compound, space group, method, compression modulus [GPa]
Ag2TiHf, #99, DFT (r2SCAN), 120
Mn2Fe3CrP6O24, #1, r²SCAN+U, 133
Ni4MgO8, #166, r²SCAN+U, 118
FeBON, #26, DFT (r2SCAN), 238
ZrCu2Al5, I4/mmm, DFT (r2SCAN), 121
SnRu3Sc4, #166, DFT (r2SCAN), 132
Zn3Pt12Ge, #123, DFT (r2SCAN), 235
SnBi4S7, #11, r²SCAN+rVV10, 33
Rh7Er4Sb6, #229, DFT (r2SCAN), 136
NiTi6As2, #189, DFT (r2SCAN), 149
AlPt9La2, #65, DFT (r2SCAN), 184
ScCu2Zn4, I4/mmm, DFT (r2SCAN), 112